First-principles data

Calculations on W2Mo in P-3m1 (biaxial ε∥ = -1.5%, (0001) plane) with PET-MAD-S 1.6 (machine-learned potential) yield a lowest zone-centre optic mode frequency (negative when imaginary) of 165.8 cm⁻¹.

With GGA-PBE, we obtain for ordered In0.5Ga0.5Sb in P3m1 a lowest zone-centre optic mode frequency (negative when imaginary) of 32.94 cm⁻¹.

With PET-OMAD-S (machine-learned potential), we obtain for ordered Si0.5Ge0.5 in Pmma a lowest zone-centre optic mode frequency (negative when imaginary) of 92.84 cm⁻¹.

With GGA-PBE, we obtain for YRu2Si2 in I4/mmm a lowest zone-centre optic mode frequency (negative when imaginary) of 135.9 cm⁻¹.

With PET-OMat-S (machine-learned potential), we obtain for TaNb4N5 in C2/m a lowest zone-centre optic mode frequency (negative when imaginary) of -59.87 cm⁻¹.

Calculations on ordered Cs0.5Rb0.5Ga3 in Cm with SevenNet-l3i5 (machine-learned potential) yield a lowest zone-centre optic mode frequency (negative when imaginary) of 26.69 cm⁻¹.

With MACE-MPA-0 (machine-learned potential), we obtain for cubic WO3 (+2% [001] uniaxial strain, lateral dimensions fixed) a lowest zone-centre optic mode frequency (negative when imaginary) of -229.7 cm⁻¹.

Calculations on Fe3Co5B4 in Amm2 with PET-OMat-S (machine-learned potential) yield a lowest zone-centre optic mode frequency (negative when imaginary) of 139.0 cm⁻¹.

With SevenNet-0 (machine-learned potential), we obtain for MgYAuPb in F-43m (-1% biaxial strain in the (001) plane) a lowest zone-centre optic mode frequency (negative when imaginary) of 47.47 cm⁻¹.

Calculations on PdNi3Si4 in Pm with GFN1-xTB (tight binding) (remark: doubtful: it relaxed to a cell whose proportions differ from the given one's by over 8%) yield a lowest zone-centre optic mode frequency (negative when imaginary) of 71.32 cm⁻¹.

Calculations on a free-standing 2D crystal of ZnGeI4 with PET-OMat-S (machine-learned potential) yield a lowest zone-centre optic mode frequency (negative when imaginary) of 25.36 cm⁻¹.

Calculations on ScTaO4 in P-4m2 with MACE-MPA-0+D3(BJ) (machine-learned potential) yield a lowest zone-centre optic mode frequency (negative when imaginary) of -104.0 cm⁻¹.